Computed values

Q: What does r2SCAN+SOC give for NbRu2Pt (space group C2/m)?
A: The volume is 14.8 Å³/atom.

Q: What does mBEEF give for V₃Mn (space group P4/mmm)?
A: The density of states within about 0.2 eV of the Fermi level is 0.785 states/eV per atom and the mean Fermi velocity is 4.669 10⁵ m/s.

Task: estimate the DFT-PBEsol result for Sc2In2YN5 (space group R3m).
Answer: static permittivity 46.0

Q: What does DFT (LDA) give for Ca₂MnO₃ (space group Immm) (on the lattice of Ca2CuO3)?
A: The density of states within about 0.2 eV of the Fermi level is 0.152 states/eV per atom, the spin polarisation near the Fermi level is -8.08 % and the largest spin moment on one atom is 3.118 μB.

Task: estimate the DFT-HSE06 result for LuBiV₂O₈ (space group I-4).
Answer: volume 12.0 Å³/atom

Task: estimate the DFT-PBEsol result for MgScTiCSn (space group Pmmm).
Answer: lowest optical phonon at the zone centre (negative if imaginary) 127.9 cm⁻¹

Task: estimate the DFT (LDA) result for CdZn₄O₅ (space group R3m) (+2% biaxial strain in the (0001) plane).
Answer: calculated smallest direct gap 0.166 eV

Q: What does TASK give for CsMgAgTe₂ (space group I-4m2) (remark: doubtful)?
A: The hole mass (harmonic mean over directions) is 0.652 m_e.

Task: estimate the HISS result for CdS (space group P3121) (remark: doubtful: this method may have relaxed the cell to another structure than the given one).
Answer: lowest optical phonon at the zone centre (negative if imaginary) 19.83 cm⁻¹

Task: estimate the DFT-HSE06 result for In₂SiO (space group I-42d).
Answer: lowest optical phonon at the zone centre (negative if imaginary) 64.14 cm⁻¹

Q: What does DFT-PBEsol give for MgTiIrAl (space group F-43m)?
A: The calculated smallest direct gap is 1.288 eV.

Task: estimate the rSCAN result for Hf₃VN (space group Pm-3m) (on the lattice of Hf3TiN).
Answer: net moment 0.00 μB/atom